With ωB97M-V/C-PCM//B3LYP-D4, we obtain for the aqueous cleavage of the Ge-O bond of Ge(GeH3)3-OH (a cluster model of germanium) by F⁻ (3 further explicit waters, etchant at 1 mol/L, associative path) (remark: this method missed its lab check; the change with temperature is unreliable) a log10 k (Eyring, per bond, k in s⁻¹, 80 °C, 1 M etchant) of 0.7.